Compound, Symmetry, System, Theory, Remark, IP [eV]
tetragonal calcium chloride(101) surface, -, film thickness 10.4 Å, HSE, -, 8.1
BeZn3Se4(11-20) surface, R3m, film thickness 9.7 Å, r²SCAN, -, 6.0
AuAlS2(101) surface, P42/m, film thickness 4.2 Å, GGA-PBEsol, -, 5.7
CdHg2S3(100) surface, Imm2, film thickness 6.2 Å, GGA-PBEsol, -, 5.6
BiIn2Sb3Te9, Cm, "sheet, 1 layer", vdW-DF-C09, -, 5.0
InAl2P3(010) surface, Cc, film thickness 11.9 Å, GGA-PBEsol, -, 5.5
Sn2TeS6, P-31m, "sheet, 2 layers", TM, -, 6.0
FeNiSe4(001) surface, P21/c, film thickness 11.5 Å, HSE, doubtful, 4.8
CaAuSb, P63mc, "(10-10) surface, 4.0 Å film", HSE, -, 3.7
Mg3MnO4, I4/mmm, "(100) surface, 4.3 Å film", GGA-PBEsol, not the ground state, 2.6
BaSrCuGe, -, "(11-20) film, about 9 Å thick (on the ordered crystal's own axes), with Ca for the outermost Ba", r²SCAN, -, 3.0
SrPb2F6(001) surface, Immm, film thickness 18.6 Å, DFT-LDA, -, 6.6
Cs4RuO4(001) surface, I4/m, film thickness 11.8 Å, r²SCAN, not the ground state, 2.2
PbGeTeO6(11-20) surface, P312, film thickness 5.1 Å, N12, -, 6.4
Cs2SnCl4Br2(100) surface, I4/mmm, film thickness 3.8 Å, HSE, -, 7.5
In2TiF6, C2/m, "(010) surface, 11.3 Å film", r²SCAN, -, 6.3
HoVO4, I41/a, "(001) surface, 11.1 Å film", GGA-PBEsol, -, 6.4
cesium selenide (Cs2Se), Fdd2, "(010) face, film thickness 4.8 Å", DFT-LDA, -, 2.9
Cd4ZnTe5(100) surface, I-4, film thickness 20.2 Å, DFT-LDA, -, 5.3
Rb2TeCl6, I4/m, "(101) surface, 5.9 Å film", HSE, -, 6.7
dicalcium silicate (Ca2SiO4), C2/c, "(001) face, film thickness 5.9 Å", GGA-PBEsol, -, 6.5
KTlCl2(11-20) surface, R3m, film thickness 8.7 Å, r²SCAN, -, 5.8
GaAl2As3(10-10) surface, P63mc, film thickness 6.9 Å, EV93, -, 4.9
In2GaAlSe6(001) surface, C2/c, film thickness 5.3 Å, GGA-PBEsol, -, 5.5